[Ir(C3H4N2)(OH)(H2O)4]²⁺(aq), octahedral, singlet, ligand bound by 1 ring N, protonated at ring N; ligand, in any protonation state: imidazole by ωB97M-V/SMD//B3LYP-D4 with 12 explicit outer waters => net intrinsic atomic orbital charge of the outer-sphere water molecules 0.53 e
gaseous BH2(tBu), name: (tert-butyl)borane by G0W0@ωB97X-D3(BJ)//ωB97X-D3(BJ) => ionization energy of occupied level 1, counted from the highest, degenerate levels grouped 10.7 eV, ionization energy of occupied level 2, counted from the highest, degenerate levels grouped 11.6 eV, ionization energy of occupied level 3, counted from the highest, degenerate levels grouped 12.0 eV, ionization energy of occupied level 4, counted from the highest, degenerate levels grouped 12.5 eV, ionization energy of occupied level 5, counted from the highest, degenerate levels grouped 13.3 eV, ionization energy of occupied level 6, counted from the highest, degenerate levels grouped 13.9 eV
gaseous TiH2(CH3)Cl by ωB97X-D3(BJ) => μ 1.73 D
silicon-I, Bi_{Si}-Si_{i} associate, charge 0, spin 1/2, about Cs symmetry, nucleus: Si with 4 Si at 2.32 to 2.37 Å, 5.11 Å from the atom with the most spin, mean of 2 alike by HSE06 (remark: the isotropic part lacks core polarization) => Fermi-contact hyperfine coupling a for silicon-29 -43.2 MHz, anisotropic HF interaction constant b for ²⁹Si (defined by A∥ = a + 2b) -3.03 MHz